DFT-r2SCAN predicts that the (011) surface of Ru5Ir3 (Pmm2) has a surface energy σ of 3.11 J/m².
r2SCAN+rVV10 gives BiP$_5$ (No. 11) a bulk elastic modulus of 52 GPa.
r2SCAN+rVV10 gives AgCu$_2$PTe$_4$(211) surface (No. 121) a surface energy σ of 0.49 J/m².
DFT-r2SCAN gives Zr$_3$CoN (No. 63) (remark: the magnetic order is undecided) a net magnetic moment μ of 0.16 μB/atom.
DFT-r2SCAN gives Mg$_3$Se$_2$S(010) surface (No. 9) a surface energy σ of 0.58 J/m².
the study of a defect (r2SCAN, against HSE06's band edges) gives cobalt in an interstitial position in GeSi$_7$ (No. 215) a ΔE$_f$ of the defect at midgap under optimal growth conditions for its formation of 2.50 eV and a ΔE$_f$ of the interstitial (E$_F$ at mid-gap, μ of the pure element) of 1.29 eV.
DFT-r2SCAN gives cubic perovskite RbCaH$_3$ a ρ$_{calc}$ of 2.32 g/cm3, a signed distance to the hull of all other phases (positive above) of 9 meV atom⁻¹ and an E$_{coh}$ per atom of 2.46 eV per atom.
DFT-r2SCAN predicts that ilmenite MgSnO$_3$ (remark: no self-trapped carrier was found) has an electron self-trapping energy of 0.00 eV and an E$_{ST}$ (electron localised on a metal or metalloid) of 0.00 eV.
DFT-HSE06 gives LiErTe$_2$ (No. 113) (remark: 4f levels left out) a calculated energy gap of 1.60 eV.
r2SCAN+rVV10 predicts that Ca2AgGaTe4 (I-42m) has a calculated energy gap of 1.64 eV.
r2SCAN+U gives Cr2NbO6 (P42/mnm) a ρ$_{calc}$ of 5.21 g/cm3, a signed distance to the hull of all other phases (positive above) of 23 meV atom⁻¹ and a DOS(E$_F$) of 0.21 per eV per atom.
Slack's formula on r2SCAN's elastic constants predicts that Ca$_2$VN$_3$ (No. 15) has a κ$_L$ (Slack, 300 K) of 5.5 W/m·K.
DFT-r2SCAN gives SrAg$_9$Ga$_2$(211) surface (No. 141) a surface energy σ of 0.89 J/m².
DFT-r2SCAN gives Zr$_8$C$_3$O$_2$(100) surface (No. 12) a F adsorption energy (r2SCAN) of -3.269 eV.
DFT-r2SCAN predicts that the (011) surface of Ag8GaAl2 (P21/m) has a surface energy σ of 0.98 J/m².
G₀W₀@r2SCAN predicts that Zn$_5$TeSe$_4$ (No. 119) (start: r²SCAN) has a lowest direct r2SCAN+G0W0 bandgap of 2.36 eV and an energy of the minimum direct gap above E$_g$ in r²SCAN-based G₀W₀ of 0.00 eV.
DFT-r2SCAN predicts that Hf$_6$Zr$_3$N(10$\bar{1}$0) surface (No. 193) has a vacuum work function of 3.14 eV.
r2SCAN+rVV10 predicts that Cd$_2$Zn$_2$Te$_3$Se (No. 5) has an electron DOS mass of 0.11 m_0, a valence-band DOS effective mass of 0.79 m_0, a minimum interband spacing to the next-higher band over near-edge electron states of 1.38 eV, a lightest principal electron mass of 0.11 m_0, a maximum directional electron effective mass of 0.11 m_0 and an energy of the lowest opposite-spin conduction state above the conduction band minimum of 0.00 eV.
r2SCAN+U gives Mg$_7$FeSi$_4$O$_{16}$ (No. 2) a shear modulus G of 80 GPa and a Young modulus of 199 GPa.
r2SCAN+rVV10 gives Li$_2$Ti$_2$Sb$_2$O (No. 139) a volume of 17.7 A^3/atom.
DFT-r2SCAN gives interstitial B in Ti5P3 (Pnma) an E$_{bind}$ (single B interstitial) of -0.98 eV, a relaxation volume of one B interstitial of 7.7 Å^3 and a change in total magnetization of the cell upon insertion of one B atom of 0.00 μ_B.
DFT (LDA) gives RhGe (Pnma) a ρ$_{calc}$ of 10.03 g/cm3, a signed distance to the hull of all other phases (positive above) of -62 meV atom⁻¹ and a DOS(E$_F$) of 0.48 per eV per atom. In experiments on it, the density is 9.7 g/cm³ (calculated from X-ray cell).
DFT-r2SCAN predicts that fluorine in an interstitial position in Zr$_4$MoC$_5$ (No. 166) has a change in total magnetization of the cell upon insertion of one F atom of 0.00 μ_B.
BEEF-vdW predicts that EuNiIn5 (P4/mmm) has a net magnetic moment μ of 0.00 μB/atom.
DFT-HSE06 gives Cd$_2$GeSiP$_4$ (No. 82) a calculated lowest direct bandgap of 2.09 eV, a ρ$_{calc}$ of 4.27 g/cm3 and a signed distance to the hull of all other phases (positive above) of 0 meV atom⁻¹.
DFT-r2SCAN gives MgZnTe$_2$ (No. 115) a ρ$_{calc}$ of 4.60 g/cm3, a signed distance to the hull of all other phases (positive above) of 20 meV atom⁻¹ and an E$_{coh}$ per atom of 2.73 eV per atom.
RPBE predicts that Er$_5$As$_4$Se(010) surface (No. 71) has a N adsorption energy (RPBE) of 0.78 eV.
DFT-r2SCAN predicts that CaCu$_2$Al (No. 194) has an average vacancy-set energy of 1.54 eV.
DFT-r2SCAN gives HgPb$_4$ (No. 166) a net magnetic moment μ of 0.00 μB/atom.
DFT-r2SCAN gives HoPd2Si (#62) a volume of 17.3 A^3/atom.
DFT-r2SCAN predicts that wurtzite-stannite Cu$_2$CdSiS$_4$ has a r2SCAN-calculated ε$_{inf}$ of 6.72.
r2SCAN+U+rVV10 gives Ca$_2$TaMoO$_6$ (No. 14) a ΔH$_f$ of -3.10 eV per atom.